First-principles data

We ran HISS on oxygen-vacancy–fluorine complex near the interface of an amorphous HfO$_2$ film on amorphous InGa$_3$Zn$_2$O$_8$ (1.0 Å into the amorphous HfO2 from interface 1) (remark: one site in one model; includes a wider rearrangement of the stack; a lower structure may be missing; not checked against measurements) and found that its reaction energy for defect passivation using F$_2$ molecules as source or sink of atoms, Fermi level at the middle of the amorphous InGa$_3$Zn$_2$O$_8$ band gap (exothermic negative) is -2.33 eV and its DFT reaction energy of HF passivation with 1/2 H$_2$ by-product, E$_F$ at mid-gap in amorphous InGa$_3$Zn$_2$O$_8$ (negative values exothermic) is 0.71 eV.

When a single oxygen vacancy with 2 extra F near the amorphous SiO$_2$/amorphous InGaZnO$_4$ heterointerface (model 2) (5.7 Å into the amorphous SiO2 from interface 2) is calculated with HISS (remark: one site in one model; not checked against measurements), the reaction energy for defect passivation using F$_2$ molecules as source or sink of atoms, Fermi level at the middle of the amorphous InGaZnO$_4$ band gap (exothermic negative) is -8.12 eV and the reaction energy of defect + 2 HF → passivated defect + H$_2$ (negative if exothermic), Fermi level at mid-gap of amorphous InGaZnO$_4$ is -2.04 eV.

We ran HISS on an O vacancy with 2 added F atoms near the amorphous Al$_2$O$_3$/bixbyite In$_2$O$_3$(001) interface (1.9 Å into the amorphous Al2O3 from interface 1) (remark: one site in one model; includes a wider rearrangement of the stack; a lower structure may be missing; not checked against measurements) and found that its reaction energy ΔE for passivation with a reservoir of F$_2$ molecules and the Fermi level in the middle of the bixbyite In$_2$O$_3$ band gap (exothermic if ΔE < 0) is -4.25 eV and its passivation reaction energy (negative if exothermic) from 2 HF, releasing H2 (Fermi level at mid-gap of bixbyite In2O3) is 1.83 eV.

We ran HISS on an O vacancy with added F near the interface of amorphous HfO2 on amorphous In2O3 (1.3 Å into the amorphous In2O3 from interface 1) (remark: one site in one model; a nearby site is lower; a lower state of another sort isn't counted; a lower structure may be missing; not checked against measurements) and found that its reaction energy for defect passivation using F$_2$ molecules as source or sink of atoms, Fermi level at the middle of the amorphous In$_2$O$_3$ band gap (exothermic negative) is -2.82 eV and its DFT reaction energy of HF passivation with 1/2 H$_2$ by-product, E$_F$ at mid-gap in amorphous In$_2$O$_3$ (negative values exothermic) is 0.22 eV.

We ran HISS on an O vacancy with added F near the interface of Al2O3 on GaN(0001) (0.8 Å into the amorphous Al2O3 from interface 1, the Ga face, (0001), of GaN against Al2O3) (remark: one site in one model; a lower structure may be missing; not checked against measurements) and found that its passivation energy ΔE$_{pass}$ w.r.t. molecular F$_2$ at E$_F$ − E$_{VBM}$ = E$_g$/2 in GaN (< 0 if exothermic) is -5.46 eV and its passivation reaction energy (negative if exothermic) from HF, releasing 1/2 H2 (Fermi level at mid-gap of GaN) is -2.42 eV.

We ran HSE06 on oxygen-vacancy–fluorine complex near the interface of an amorphous Al$_2$O$_3$ film on amorphous InGaZn$_4$O$_7$ (0.1 Å into the amorphous Al2O3 from interface 1) (remark: one site in one model; a nearby site is lower; a lower state of another sort isn't counted; a lower structure may be missing; not checked against measurements) and found that its reaction energy for defect passivation using F$_2$ molecules as source or sink of atoms, Fermi level at the middle of the amorphous InGaZn$_4$O$_7$ band gap (exothermic negative) is -3.70 eV and its DFT reaction energy of HF passivation with 1/2 H$_2$ by-product, E$_F$ at mid-gap in amorphous InGaZn$_4$O$_7$ (negative values exothermic) is -0.80 eV.

We ran r2SCAN on oxygen-vacancy–fluorine complex near the interface of an amorphous Al$_2$O$_3$ film on amorphous In$_3$GaZn$_2$O$_8$ (5.2 Å into the amorphous Al2O3 from interface 1) (remark: one site in one model; a nearby site is lower; a lower state of another sort isn't counted; a lower structure may be missing; not checked against measurements) and found that its reaction energy for defect passivation using F$_2$ molecules as source or sink of atoms, Fermi level at the middle of the amorphous In$_3$GaZn$_2$O$_8$ band gap (exothermic negative) is -4.23 eV and its DFT reaction energy of HF passivation with 1/2 H$_2$ by-product, E$_F$ at mid-gap in amorphous In$_3$GaZn$_2$O$_8$ (negative values exothermic) is -1.41 eV.

When oxygen-vacancy–fluorine complex near the interface of an amorphous HfO$_2$ film on amorphous InGaZnO$_4$ (0.8 Å into the amorphous InGaZnO4 from interface 1) is calculated with r2SCAN (remark: one site in one model; a nearby site is lower; a lower state of another sort isn't counted; includes a wider rearrangement of the stack; a lower structure may be missing; not checked against measurements), the reaction energy for defect passivation using F$_2$ molecules as source or sink of atoms, Fermi level at the middle of the amorphous InGaZnO$_4$ band gap (exothermic negative) is -2.49 eV and the DFT reaction energy of HF passivation with 1/2 H$_2$ by-product, E$_F$ at mid-gap in amorphous InGaZnO$_4$ (negative values exothermic) is 0.33 eV.

When an O vacancy with added F near the interface of orthorhombic Hf0.5Zr0.5O2(100) on amorphous SiO2 (0.7 Å into the orthorhombic Hf0.5Zr0.5O2 from interface 1) is calculated with r2SCAN (remark: one site in one model; not checked against measurements), the passivation reaction energy (negative if exothermic) exchanging atoms with F2 molecules (Fermi level at mid-gap of orthorhombic Hf0.5Zr0.5O2) is -4.88 eV and the passivation reaction energy (negative if exothermic) from HF, releasing 1/2 H2 (Fermi level at mid-gap of orthorhombic Hf0.5Zr0.5O2) is -2.06 eV.

When a Si dangling bond (backed by two O and one Si) with added F near the interface of SiO2 on Si(110) (1.4 Å into the amorphous SiO2 from interface 1) is calculated with HISS (remark: one site in one model; the site was built around H, so may be tight; a lower structure may be missing; not checked against measurements), the passivation energy relative to F$_2$ molecules (negative if exothermic) with the Fermi level at Si midgap is -5.97 eV and the reaction energy for passivation by HF with release of 1/2 H$_2$ (E$_F$ at Si mid-gap, negative = exothermic) is -2.93 eV.

We ran HSE06 on an As dangling bond (backed by one As, one Ga and one In) with added F near the interface of Al2O3 on As-terminated In0.5Ga0.5As(001) (0.9 Å into the In0.5Ga0.5As from interface 1, the upper As-terminated (001) face of In0.5Ga0.5As against Al2O3) (remark: one site in one model; the site was built around H, so may be tight; a lower structure may be missing; the passivant doesn't stay bonded at the defect; the defect moves or rebonds away from this site; not checked against measurements) and found that its passivation energy ΔE$_{pass}$ w.r.t. molecular F$_2$ at E$_F$ − E$_{VBM}$ = E$_g$/2 in In$_{0.5}$Ga$_{0.5}$As (< 0 if exothermic) is -4.33 eV and its passivation reaction energy (negative if exothermic) from HF, releasing 1/2 H2 (Fermi level at mid-gap of In0.5Ga0.5As) is -1.43 eV.

When a Si dangling bond (backed by two Si and one O) with added F near the interface of Al2O3 on Si(001) (0.6 Å into the Si from interface 2, the lower (001) face of Si against Al2O3) is calculated with HSE06 (remark: one site in one model; the site was built around H, so may be tight; a lower structure may be missing; not checked against measurements), the passivation energy relative to F$_2$ molecules (negative if exothermic) with the Fermi level at Si midgap is -5.22 eV and the reaction energy for passivation by HF with release of 1/2 H$_2$ (E$_F$ at Si mid-gap, negative = exothermic) is -2.31 eV.

When O vacancy decorated with 2 F atoms near the amorphous Al$_2$O$_3$/amorphous InGaZnO$_4$ interface (2.0 Å into the amorphous Al2O3 from interface 2) is calculated with HSE06 (remark: one site in one model; a lower structure may be missing; not checked against measurements), the reaction energy for defect passivation using F$_2$ molecules as source or sink of atoms, Fermi level at the middle of the amorphous InGaZnO$_4$ band gap (exothermic negative) is -4.66 eV and the reaction energy of defect + 2 HF → passivated defect + H$_2$ (negative if exothermic), Fermi level at mid-gap of amorphous InGaZnO$_4$ is 1.15 eV.

When a near-interface Si dangling bond (three Si–C back bonds) in SiO$_2$/4H-SiC(11-20) after F addition (0.8 Å into the 4H-SiC from interface 2) is calculated with HSE06 (remark: one site in one model; the site was built around H, so may be tight; a lower structure may be missing; not checked against measurements), the energy change on passivation with the atomic chemical potential set by F$_2$ molecules and the Fermi level at the center of the 4H-SiC bandgap (negative if energy is released) is -4.95 eV and the passivation reaction energy (negative if exothermic) from HF, releasing 1/2 H2 (Fermi level at mid-gap of 4H-SiC) is -2.05 eV.

When O vacancy decorated with 2 F atoms near the amorphous HfO$_2$/amorphous In$_3$GaZn$_2$O$_8$ interface (6.4 Å into the amorphous In3GaZn2O8 from interface 1) is calculated with HISS (remark: one site in one model; a lower structure may be missing; not checked against measurements), the reaction energy for defect passivation using F$_2$ molecules as source or sink of atoms, Fermi level at the middle of the amorphous In$_3$GaZn$_2$O$_8$ band gap (exothermic negative) is -3.68 eV and the reaction energy of defect + 2 HF → passivated defect + H$_2$ (negative if exothermic), Fermi level at mid-gap of amorphous In$_3$GaZn$_2$O$_8$ is 2.41 eV.

We ran r2SCAN on oxygen-vacancy–fluorine complex near the interface of an amorphous HfO$_2$ film on amorphous InGaZn$_4$O$_7$ (6.7 Å into the amorphous InGaZn4O7 from interface 1) (remark: one site in one model; a lower structure may be missing; not checked against measurements) and found that its reaction energy for defect passivation using F$_2$ molecules as source or sink of atoms, Fermi level at the middle of the amorphous InGaZn$_4$O$_7$ band gap (exothermic negative) is -2.87 eV and its DFT reaction energy of HF passivation with 1/2 H$_2$ by-product, E$_F$ at mid-gap in amorphous InGaZn$_4$O$_7$ (negative values exothermic) is -0.05 eV.